First-principles data

We ran r²SCAN on interstitial H in monoclinic HfO2 [P21/c] (charge -1) and found that its average Bader charge of 2 O atoms 2.7 Å from the defect center is -1.35 e, its atoms-in-molecules (AIM) charge of one oxygen atom 2.8 Å from the defect's center is -1.30 e, its atoms-in-molecules (AIM) charge of one hafnium atom 3.1 Å from the defect's center is 2.64 e, its average Bader charge of 2 Hf atoms 3.2 Å from the defect center is 2.65 e, its atoms-in-molecules (AIM) charge of one oxygen atom 3.6 Å from the defect's center is -1.29 e and its atoms-in-molecules (AIM) charge of one oxygen atom 3.9 Å from the defect's center is -1.35 e.

When an O atom (in C3H9O3Si; bonded to O and C; accepting an H bond from O) of the adsorbed product of the step O-SiMe3* + O3 → O-SiMe2(OOOMe)* (earlier: SiMe3(NMe2) binds at O-H and loses NMe2 as HNMe2) on low-cristobalite SiO2 (101) facet terminated by single silanols at 4.9/nm² (coverage 0.61 per nm²) is calculated with r2SCAN on r2SCAN+rVV10 geometries (remark: the product may have lower forms), the net Bader charge of the oxygen atom in the ground state is -0.58 e.

We ran r²SCAN on interstitial F next to interstitial F in InGaZnO4 [P2/m] (Ga and Zn ordered in rows, charge -2, on the O site with 2 Ga at 1.90 Å and 2 Zn at 1.99 to 2.34 Å, atom: O with 1 Ga at 1.81 Å and 2 Zn at 1.97 to 2.00 Å, part of the defect) and found that its net Bader charge on O in the ground state is -1.29 e.

When a surface O atom (bonded to H and 3 Zr; donating an H bond to O; 1.3 Å below the adsorbate-free surface's top heavy atom) beside reacted tBuCOOH (split into C5H9O2 (on Zr) and H (on O)) on hydroxylated monoclinic ZrO2(-111), with 4.5 bridging OH per nm² (coverage 0.75 per nm²) is calculated with r2SCAN on r2SCAN+rVV10 geometries (remark: other products may be lower), the net Bader charge of the oxygen atom in the ground state is -1.33 e and the Q_Bader of O (final state, incl. core-hole charge) is -0.88 e.

When the complex formed by an interstitial hydrogen atom and an aluminum-on-zirconium substitution in HfZrO4 [Pc] (polar orthorhombic phase, Hf and Zr in alternate (001) planes, charge -2) is calculated with r²SCAN, the atoms-in-molecules (AIM) charge of one oxygen atom 1.4 Å from the defect's center is -1.41 e, the atoms-in-molecules (AIM) charge of one oxygen atom 1.7 Å from the defect's center is -1.43 e, the atoms-in-molecules (AIM) charge of one oxygen atom 2.3 Å from the defect's center is -1.28 e, the atoms-in-molecules (AIM) charge of one oxygen atom 2.4 Å from the defect's center is -1.29 e, the atoms-in-molecules (AIM) charge of one zirconium atom 2.5 Å from the defect's center is 2.62 e and the atoms-in-molecules (AIM) charge of one hafnium atom 2.6 Å from the defect's center is 2.58 e.

We ran r²SCAN on an O atom (bonded to 3 Hf at 1.99 to 2.15 Å; 2.6 Å from the defect's centre; 4.1 Å into the monoclinic HfO2(010) from the electrode's outer plane) at interstitial N (2.1 Å into the monoclinic HfO2(010) from the electrode's outer plane) in a stack of TiN(001)/monoclinic HfO2(010)/TiN(001) capacitor (remark: one small model of the interface; the stack has a lower, rebuilt form; includes a wider rearrangement of the stack; atoms move off their sites) and found that its ground-state net Bader charge on the oxygen atom is -1.32 e and its screening charge (electrons gained) on the core-hole atom in bands within roughly 1 eV of EF is 0.00.

We ran r2SCAN on r2SCAN+rVV10 geometries on an O atom (in CO; bonded to C; one of 2 alike) of reacted W(CO)6 (split into C4O4W (on Ir) and 2 × CO (on Ir)) on bare Ir(111) surface (coverage 0.98 per nm²) (remark: other products may be lower) and found that its net Bader charge of the oxygen atom in the ground state is -1.11 e, its Q_Bader of O (final state, incl. core-hole charge) is -0.70 e, its change in adsorbate Bader electron population from the ground state to the core-hole state (overestimates electron transfer) is 1.00 and its max–min spread in initial-state O 1s chemical shifts among like atoms is 0.06 eV.

When the complex formed by a magnesium-on-zinc substitution and a fluorine-on-oxygen substitution in ZnO (charge +1, atom: O with 1 Mg at 1.94 Å and 3 Zn at 1.97 to 1.98 Å, 1.9 Å from the defect) is calculated with r²SCAN, the net Bader charge on O in the ground state is -1.36 e and the O Bader charge variation ΔQ with respect to the perfect lattice is -0.09 e.

We ran r2SCAN on r2SCAN+rVV10 geometries on an O atom (bonded to H and O, and to Al of the surface) of intact adsorbed H2O2 on bare, unpassivated (0001) surface of the α polymorph of Al2O3 (coverage 0.73 per nm²) (remark: less sure, as electrons probably drifted into a level that the hole pulls down) and found that its Q_Bader of O (final state, incl. core-hole charge) is -0.55 e and its change in adsorbate Bader electron population from the ground state to the core-hole state (overestimates electron transfer) is 0.42.

We ran r²SCAN on an arsenic-on-oxygen substitution in monoclinic Ga2O3 (charge +1, on the O site with 3 Ga at 1.84 to 1.94 Å) and found that its atoms-in-molecules (AIM) charge of one oxygen atom 1.9 Å from the defect's center is -1.23 e, its average Bader charge of 2 Ga atoms 2.3 Å from the defect center (lower-valued of 2 types at that distance) is 1.66 e, its Bader charge on a single Ga atom at 2.3 Å from the defect centre, the higher of 2 distinct values there is 1.73 e, its average Bader charge of 2 O atoms 2.8 Å from the defect center is -1.30 e, its average Bader charge of 2 O atoms 3.0 Å from the defect center is -1.30 e and its average Bader charge of 2 Ga atoms 3.1 Å from the defect center is 1.90 e.

We ran r2SCAN on r2SCAN+rVV10 geometries on an O atom (in C6H5CoO; bonded to C, and to 2 Mo of the surface) of the adsorbed product of the step CoCp(CO)2 → Co(C5H5)(CO)* + CO* on bare Mo(110) surface (coverage 0.89 per nm²) (remark: the product may have lower forms) and found that its net Bader charge of the oxygen atom in the ground state is -1.15 e, its Q_Bader of O (final state, incl. core-hole charge) is -0.76 e and its change in adsorbate Bader electron population from the ground state to the core-hole state (overestimates electron transfer) is 0.82.

When the complex formed by a nitrogen-on-oxygen substitution and an aluminum-on-indium substitution in bixbyite In2O3 [Ia-3] (charge +1, on the In site with 6 O at 2.13 to 2.23 Å) is calculated with r²SCAN, the atoms-in-molecules (AIM) charge of one oxygen atom 1.5 Å from the defect's center is -1.00 e, the atoms-in-molecules (AIM) charge of one oxygen atom 2.2 Å from the defect's center is -1.38 e, the average Bader charge of 2 O atoms 2.4 Å from the defect center is -1.38 e, the atoms-in-molecules (AIM) charge of one oxygen atom 2.8 Å from the defect's center is -1.38 e, the average Bader charge of 3 In atoms 3.0 Å from the defect center is 1.88 e and the atoms-in-molecules (AIM) charge of one oxygen atom 3.6 Å from the defect's center is -1.27 e.